DFT results

aqueous oxidation of the Si-P bond of SiH2(OH)-PH2 (a cluster model of phosphorus-doped silicon) by HO2⁻, 3 further explicit waters, etchant at 1 mol/L, multistep oxidation by PBE0-D3(BJ)/SMD//B3LYP-D4 (remark: this method missed its lab check) → reactant-complex free energy at 25 °C, referenced to the free reactants -18.6 kJ/mol, activation free energy from the separated reactants to the first transition state (Si–O bond formation) at 25 °C 23.2 kJ/mol, G<sub>rel</sub> of the intermediate (adduct, 25 °C, separated reactants as reference) -2.2 kJ/mol, free energy of the second transition state (formation of the P-O bond, cleavage of the Si-P and O-O bonds and hydrogen transfer) with respect to the isolated reactants at 25 °C 20.4 kJ/mol, G(product complex) − G(separated reactants) at 25 °C -402.2 kJ/mol
HF<sub>2</sub>⁻ attack on SiH(OSiH<sub>3</sub>)<sub>2</sub>–OSiH<sub>3</sub> (molecular model of HSQ) in water with cleavage of the Si–O bond, 3 further explicit waters, etchant at 1 mol/L by ωB97M-V/SMD//B3LYP-D4 (remark: this method missed its lab check) → reactant-complex free energy at 25 °C, referenced to the free reactants 39.4 kJ/mol, G(product complex) − G(separated reactants) at 25 °C 9.3 kJ/mol
the aqueous cleavage of the Si-O bond of Si(OSiH3)F2-OSiH3 (a cluster model of SiO2) by OH⁻ with N(CH3)4⁺, 3 further explicit waters, etchant at 1 mol/L, its parts already together, associative path by LC-ωPBE-D3(BJ)/SMD//B3LYP-D4 (remark: this method missed its lab check) → reactant-complex free energy at 25 °C, referenced to the free reactants 28.5 kJ/mol, Gibbs free energy difference ΔG at 25 °C of transition state 1 (Si-O formation accompanied by H transfer) with respect to the sum of the isolated reactants 36.7 kJ/mol, G<sub>rel</sub> of the intermediate (adduct, 25 °C, separated reactants as reference) -56.0 kJ/mol, ΔG<sub>TS2</sub> relative to the free reactants (Si-O breaking, T = 25 °C) 11.5 kJ/mol, G(product complex) − G(separated reactants) at 25 °C -48.0 kJ/mol
aqueous cleavage of the Si-N bond of Si(NH2)2-NH in the ring Si(NH2)2NH(SiH2NH)2 (a cluster model of silicon nitride) by F⁻, 3 further explicit waters, etchant at 1 mol/L, associative path by ωB97M-V/SMD//B3LYP-D4 (remark: this method missed its lab check) → reactant-complex free energy at 25 °C, referenced to the free reactants 27.9 kJ/mol, ΔG for forming the first intermediate, an adduct, from the separate reactants at 25 °C 50.2 kJ/mol, Gibbs free energy of the second transition state (H transfer) relative to the separated reactants at 25 °C 77.0 kJ/mol, relative free energy at 25 °C of the adduct formed as the second intermediate, with the sum of the isolated reactants set to zero 71.2 kJ/mol, relative Gibbs energy of intermediate 3 (adduct, 25 °C, separated reactants = 0) 71.8 kJ/mol, free energy at 25 °C of the third activated complex (cleavage of the Si-N bond) with the separated reactants taken as zero 78.5 kJ/mol
the aqueous cleavage of the Si-Si bond of SiH(SiH3)2-SiH3 (a cluster model of silicon) by two HF, 3 further explicit waters, etchant at 1 mol/L, its parts already together, associative path by r²SCAN-D4/SMD//B3LYP-D4 (remark: this method missed its lab check) → reactant-complex free energy at 25 °C, referenced to the free reactants 30.6 kJ/mol, Gibbs free energy of the first transition state (Si-F bond formation and 2 H transfers) relative to the separated reactants at 25 °C 118.0 kJ/mol, G<sub>rel</sub> of the intermediate (adduct, 25 °C, separated reactants as reference) 98.5 kJ/mol, Gibbs free energy of TS2 (Si–Si cleavage and H transfer) relative to the separated reactants at 25 °C 133.3 kJ/mol, G(product complex) − G(separated reactants) at 25 °C -23.7 kJ/mol
the aqueous oxidation of the Ge-Sn bond of GeH3-SnH3 (a cluster model of GeSn) by peracetic acid, 3 further explicit waters, etchant at 1 mol/L, one-step oxidation by ωB97M-V/C-PCM//B3LYP-D4 (remark: this method missed its lab check) → reactant-complex free energy at 25 °C, referenced to the free reactants 37.4 kJ/mol, G(product complex) − G(separated reactants) at 25 °C -336.3 kJ/mol
breaking of the Ti-O bond in a cluster model of TiO<sub>2</sub>, Ti(OH)<sub>2</sub>F-OTi(OH)<sub>3</sub>, on reaction with OH⁻ in the aqueous phase, 3 further explicit waters, etchant at 1 mol/L, hydrolysis by r²SCAN-D4/SMD//B3LYP-D4 (remark: this method missed its lab check; includes the metal's uptake of water; the metal may hold too few waters; forms with a further bridge, which can be much lower, were left out) → reactant-complex free energy at 25 °C, referenced to the free reactants -58.9 kJ/mol, ΔG‡ (Ti–O cleavage, 25 °C, vs. separated reactants) -15.8 kJ/mol, G(product complex) − G(separated reactants) at 25 °C -28.3 kJ/mol
the aqueous oxidation of the Si-C bond of Si(OH)3-CH2SiH3 (a cluster model of SiC or SiCO) by H2SO5, 3 further explicit waters, etchant at 1 mol/L, its parts already together, multistep oxidation by PBE0-D3(BJ)/SMD//B3LYP-D4 (remark: this method missed its lab check) → reactant-complex free energy at 25 °C, referenced to the free reactants 5.7 kJ/mol, Gibbs free energy of the first transition state (Si-O bond formation and 2 H transfers) relative to the separated reactants at 25 °C 63.8 kJ/mol, G<sub>rel</sub> of the intermediate (adduct, 25 °C, separated reactants as reference) 57.6 kJ/mol, Gibbs energy of the second transition state relative to the separated reactants (C-O forms, Si-C breaks, O-O breaks and H transfer, 25 °C) 126.4 kJ/mol, G(product complex) − G(separated reactants) at 25 °C -308.3 kJ/mol
the aqueous cleavage of the Si-N bond of Si(NHSiH3)2(OH)-NHSiH3 (a cluster model of silicon nitride) by two HF, 3 further explicit waters, etchant at 1 mol/L, its parts already together, associative path by ωB97M-V/C-PCM//B3LYP-D4 (remark: this method missed its lab check) → reactant-complex free energy at 25 °C, referenced to the free reactants 23.1 kJ/mol, Gibbs free energy difference ΔG at 25 °C of transition state 1 (Si-F formation accompanied by H transfer) with respect to the sum of the isolated reactants 41.6 kJ/mol, G<sub>rel</sub> of the intermediate (adduct, 25 °C, separated reactants as reference) 8.0 kJ/mol, ΔG<sub>TS2</sub> relative to the free reactants (Si-N breaking, T = 25 °C) 4.9 kJ/mol, G(product complex) − G(separated reactants) at 25 °C -45.6 kJ/mol
the aqueous cleavage of the Ga-O bond of Ga(OH)2(H2O)-OGa(OH)2(H2O) (a cluster model of Ga2O3) by H2SO4, 3 further explicit waters, etchant at 1 mol/L, its parts already together, a path on which the metal first binds the new group by LC-ωPBE-D3(BJ)/SMD//B3LYP-D4 (remark: this method missed its lab check; includes the metal's uptake of water; the metal may hold too few waters; forms with a further bridge, which can be much lower, were left out) → reactant-complex free energy at 25 °C, referenced to the free reactants -35.7 kJ/mol, activation free energy from the separated reactants to the first transition state (Ga–O bond formation) at 25 °C -12.7 kJ/mol, intermediate free energy referenced to the free reactants (bond not yet broken, entering group other than water bonded to the metal, 25 °C) -61.0 kJ/mol, ΔG<sub>TS2</sub> relative to the free reactants (Ga-O breaking, T = 25 °C) -3.2 kJ/mol, G(product complex) − G(separated reactants) at 25 °C -38.2 kJ/mol
the aqueous cleavage of the Si-H bond of SiF3-H by HF2⁻, 3 further explicit waters, etchant at 1 mol/L, associative path by ωB97M-V/SMD//B3LYP-D4 (remark: this method missed its lab check) → reactant-complex free energy at 25 °C, referenced to the free reactants 29.6 kJ/mol, ΔG for forming the first intermediate, an adduct, from the separate reactants at 25 °C -23.5 kJ/mol, ΔG‡ of TS2 measured from the separated reactants at 25 °C (Si–F formation with 2 H transfers) -4.7 kJ/mol, relative free energy at 25 °C of the adduct formed as the second intermediate, with the sum of the isolated reactants set to zero -15.3 kJ/mol, Gibbs energy of the third transition state relative to the separated reactants (Si-H breaks and H transfer, 25 °C) 0.6 kJ/mol, G(product complex) − G(separated reactants) at 25 °C -140.8 kJ/mol
reaction in water of the HF<sub>2</sub>⁻ anion with the silicon nitride model compound Si(NH<sub>2</sub>)<sub>2</sub>(OH)-N(SiH<sub>3</sub>)<sub>2</sub> to break the Si–N bond, 3 further explicit waters, etchant at 1 mol/L, associative path by PBE0-D3(BJ)/SMD//B3LYP-D4 (remark: this method missed its lab check) → reactant-complex free energy at 25 °C, referenced to the free reactants 10.4 kJ/mol, activation free energy from the separated reactants to the first transition state (Si–F bond formation) at 25 °C 40.5 kJ/mol, ΔG for forming the first intermediate, an adduct, from the separate reactants at 25 °C -12.6 kJ/mol, relative free energy at 25 °C of the adduct formed as the second intermediate, with the sum of the isolated reactants set to zero 27.0 kJ/mol, Gibbs energy ΔG of transition state 3 (hydrogen transfer step) with respect to infinitely separated reactants at 25 °C 46.1 kJ/mol, relative Gibbs energy of intermediate 3 (adduct, 25 °C, separated reactants = 0) 41.2 kJ/mol
cleavage of the Si–O bond by HF in water for the Si(OH)<sub>3</sub>-OGe(OH)<sub>3</sub> cluster model of oxidized SiGe, 3 further explicit waters, etchant at 1 mol/L, associative path by PBE0-D3(BJ)/SMD//B3LYP-D4 (remark: this method missed its lab check) → reactant-complex free energy at 25 °C, referenced to the free reactants 6.4 kJ/mol, Gibbs free energy difference ΔG at 25 °C of transition state 1 (Si-F formation accompanied by H transfer) with respect to the sum of the isolated reactants 48.8 kJ/mol, ΔG for forming the first intermediate, an adduct, from the separate reactants at 25 °C 29.9 kJ/mol, Gibbs free energy of the second transition state (H transfer) relative to the separated reactants at 25 °C 30.4 kJ/mol, relative free energy at 25 °C of the adduct formed as the second intermediate, with the sum of the isolated reactants set to zero 27.0 kJ/mol, free energy at 25 °C of the third activated complex (cleavage of the Si-O bond) with the separated reactants taken as zero 31.1 kJ/mol
aqueous cleavage of the Si-O bond of Si(OSi(OH)3)2F-OSi(OH)3 (a cluster model of SiO2) by HF2⁻, 3 further explicit waters, etchant at 1 mol/L, associative path by r²SCAN-D4/SMD//B3LYP-D4 (remark: this method missed its lab check) → reactant-complex free energy at 25 °C, referenced to the free reactants -25.5 kJ/mol, Gibbs free energy difference ΔG at 25 °C of transition state 1 (Si-F formation accompanied by H transfer) with respect to the sum of the isolated reactants 23.3 kJ/mol, ΔG for forming the first intermediate, an adduct, from the separate reactants at 25 °C 2.4 kJ/mol, Gibbs free energy of the second transition state (H transfer) relative to the separated reactants at 25 °C 11.3 kJ/mol, relative free energy at 25 °C of the adduct formed as the second intermediate, with the sum of the isolated reactants set to zero 8.6 kJ/mol, free energy at 25 °C of the third activated complex (cleavage of the Si-O bond) with the separated reactants taken as zero 21.4 kJ/mol
cleavage of the Si–H bond in the SiGe cluster model Si(GeH<sub>3</sub>)(SiH<sub>3</sub>)(OH)-H by aqueous F⁻, 3 further explicit waters, etchant at 1 mol/L, associative path by r²SCAN-D4/SMD//B3LYP-D4 (remark: this method missed its lab check) → reactant-complex free energy at 25 °C, referenced to the free reactants 15.5 kJ/mol, activation free energy from the separated reactants to the first transition state (Si–F bond formation) at 25 °C 36.9 kJ/mol, ΔG for forming the first intermediate, an adduct, from the separate reactants at 25 °C 23.0 kJ/mol, G(INT2) − G(separated reactants) at 25 °C (bond broken, new group on the center) 69.3 kJ/mol, relative free energy of TS3 (2 H transfers, 25 °C, isolated reactants = 0) 63.5 kJ/mol, G(product complex) − G(separated reactants) at 25 °C -49.7 kJ/mol
aqueous cleavage of the Sn-O bond of Sn(CH3)(OH)2-OSn(OH)2CH3 (a cluster model of a tin-oxo resist) by two HF, 3 further explicit waters, etchant at 1 mol/L, its parts already together, a path on which the metal first binds the new group by ωB97M-V/C-PCM//B3LYP-D4 (remark: this method missed its lab check; includes the metal's uptake of water; the metal may hold too few waters; forms with a further bridge, which can be much lower, were left out) → reactant-complex free energy at 25 °C, referenced to the free reactants -23.6 kJ/mol, activation free energy from the separated reactants to the first transition state (Sn–F bond formation) at 25 °C 11.2 kJ/mol, G<sub>rel</sub> of the 1st intermediate (intact bond, new metal-bound group other than H2O, T = 25 °C, referenced to separated reactants) -12.9 kJ/mol, Gibbs free energy of the second intermediate (bond intact, new non-water ligand on the metal) relative to the separated reactants at 25 °C -55.4 kJ/mol, relative Gibbs energy of IM3 (bond unbroken, new non-aqua ligand on the metal center, separated reactants = 0, 25 °C) -84.5 kJ/mol, Gibbs free energy of the fourth transition state (3 H transfers) relative to the separated reactants at 25 °C -38.5 kJ/mol